Calculated properties

bare C54-TiSi2(001) versus amorphous SiO2 with 4.1 OH per nm², initial uptake of bis(2,4-dimethylpentadienyl)ruthenium with no inhibitor, precursor at 10 Pa
functional: transition-state theory on rev-vdW-DF2//r2SCAN+rVV10 (no better than guessing on published processes)
remark: this method missed its lab check on sticking probabilities; first steps on ideal surfaces, not a film's selectivity; one patch of a glass that a learned potential made; the slab has a lower form; this approach missed its lab check on selectivity; uptake on SiO2 is rough; uptake on TiSi2(001) may be too high
decimal log of the ratio of uptake rates on TiSi2(001) and on SiO2 at 150 °C: 9.5
decimal log of the ratio of uptake rates on TiSi2(001) and on SiO2 at 250 °C: 8.4
decimal log of the ratio of uptake rates on TiSi2(001) and on SiO2 at 350 °C: 7.9